Calculated properties

| formula | system | functional | remark | migration barrier in the easiest direction minus the bulk's, plus the segregation energy [eV] |
|---|---|---|---|---|
| diffusion of the Si self-interstitial along the coincidence interface of tetragonal MoSi2(110) with Ru(0001) | 7:19 coincidence cell, rotation angle 4.2°, Ru strained by 1.6% and 1.3% | DFT-r2SCAN | this method missed its lab check; an idealized interface; metastable, as the host can rebuild around the defect; the defect probably lies lower away from the interface | -2.19 |